Computed values

| crystal | space group | case | method | remark | result |
|---|---|---|---|---|---|
| an isolated pair of neutral Tl and Pb atoms | - | lowest electronic state found, positive if the Pb end is positive | scalar-relativistic r²SCAN | - | dipole at 1.6 Å internuclear separation -0.20 D; dipole at 1.8 Å internuclear separation -0.40 D; dipole at 2 Å internuclear separation -0.57 D; dipole at 2.2 Å internuclear separation -0.14 D; dipole at 2.4 Å internuclear separation -0.44 D; dipole at 2.6 Å internuclear separation -0.84 D |
| clean Ru(0001) | - | reaction C5H14NSi* + H2 → SiMe3(NMe2) + H* at a full inhibitor layer of (dimethylamino)trimethylsilane (bound by SiMe3(NMe2) → SiC5H14N* + ½ H2; 1.9 per nm²), 1.57 nm² cell, gas at 10 Pa | transition-state theory on rev-vdW-DF2//r²SCAN+rVV10 | r2SCAN+rVV10 missed its lab check on layers' densities and losses; a barrierless path may exist | base-10 logarithm of the reverse rate coefficient in s⁻¹ at 250 °C 8.5; log10 of the reaction probability at 250 °C -2.3 |
| gas-phase dissociative ionization e⁻ + Sn(CH2SiMe3)Cl3 → SnCl3 + CH2SiMe3⁺ (rearranged) + 2 e⁻ | - | - | PBE0-D3(BJ)//ωB97X-D3(BJ) | not checked against measurements | 0 K thermochemical threshold energy 9.30 eV |
| N$_2$ adsorbed on the (110) facet of tetragonal-phase MoSi$_2$ terminated by molybdenum and silicon | - | - | detailed balance with unit sticking on optB88-vdW//rev-vdW-DF2 | the same calculation in rev-vdW-DF2 missed its lab check on binding energies | common logarithm of the desorption rate coefficient k$_{des}$ in s⁻¹ at 200 °C 5.3; common logarithm of the desorption rate coefficient k$_{des}$ in s⁻¹ at 300 °C 7.0; common logarithm of the desorption rate coefficient k$_{des}$ in s⁻¹ at 400 °C 8.2 |
| isolated slab with 6 metal-atom layers built from bulk P21/c HfO$_2$ in the (100) orientation | - | with 1 × (3 O replaced by 2 N) on each face per 27 Å² cell | r²SCAN+rVV10 | the same calculation in HSE06 missed its lab check; the k-mesh can miss a band edge | depth of the bulk valence band maximum below the higher of the two surface vacuum levels 6.08 eV; ionisation energy from the bulk band edge (face with the lower vacuum level) 5.97 eV |
| β-Si$_3$N$_4$(0001) surface with OH and NH densities of 6.0 and 6.0 nm⁻², respectively | - | (2,4-dimethylpentadienyl)(ethylcyclopentadienyl)ruthenium adsorbed, 1.50 nm² cell | rev-vdW-DF2//r²SCAN+rVV10 | not checked against measurements; the slab has a lower form | molecular adsorption energy, E(surface + molecule) − E(surface) − E(molecule) -0.87 eV |
| electron-attachment-induced NH$_2$ loss from gas-phase P(NH$_2$)$_2$ giving P(NH$_2$)⁻ | - | - | PBE0-D3(BJ)//ωB97X-D3(BJ) | not checked against measurements | 0 K thermochemical threshold energy 2.76 eV |
| AbC AcB-stacked antiparallel bilayer SnSe$_2$ | - | sites lettered from the bottom, anions in capitals, in an applied vertical field D/ε0, positive upward, atoms held fixed | rev-vdW-DF2 | not checked against measurements | out-of-plane electronic polarizability per unit area divided by ε_0 (slope of potential step vs. field) 11.00 Å |
| InGaZnO$_4$ with an amorphous structure | - | In atom (bonded to 6 O; 3.59 Å from the defect) at an O vacancy (charge +2; the missing O was bonded to 1 In, 1 Ga and 2 Zn; nearest metals Zn at 2.2 Å, Zn at 2.4 Å, In at 2.4 Å, Ga at 3.0 Å and In at 3.6 Å) | r2SCAN | such values missed their lab check, which had only other elements; a learned potential made the glass; includes a lasting rearrangement of the glass | ¹¹⁵In C_Q -237 MHz; electric-field-gradient (EFG) asymmetry η 0.47 |
| half-monolayer (2×1) phase of O in triply coordinated sites on Mo(110) | - | O atom (bonded to S, and to Mo of the surface) of intact adsorbed MeSO3H, coverage 0.89 per nm² | r²SCAN ΔSCF on r²SCAN+rVV10 geometries | its lab check passed, but had no case like this; at best metastable, as a reacted form is lower | oxygen 1s electron binding energy below the Fermi level after calibration against a single experimental peak 532.26 eV |
| cubic Nb | Im-3m, cubic | $\mathrm{Mo_{Nb}}$ center | PBEsol on r²SCAN geometries | not checked against measurements | dissolution energy of Mo, referenced to bulk Mo -0.21 eV |
| gas-phase electron-impact dissociative ionization B$_2$Cl$_4$ + e⁻ → Cl⁺ + BCl$_2$BCl + 2e⁻ | - | parent molecule: diboron tetrachloride | r²SCAN-D4//ωB97X-D3(BJ) | not checked against measurements | 0 K thermochemical threshold energy 17.62 eV |